DFT results

Crystal	Space group	observed	Theory	Result
(10-14)-oriented TlFe(BO₃)₂ surface	R-3	-	r2SCAN+U	H₂O adsorption energy at a metal or metalloid cation site -1.07 eV; NH₃ adsorption energy at a metal or metalloid cation site -1.28 eV; adsorption energy difference (H₂O minus NH₃) at a metal or metalloid cation site 0.21 eV
kesterite copper zinc silicon sulfide	-	Cu2ZnSiS4 (wurtz-stannite, Pmn21): band gap = 2.97 eV (300 K, indirect)	HSE06 hybrid DFT	theoretical energy gap 2.99 eV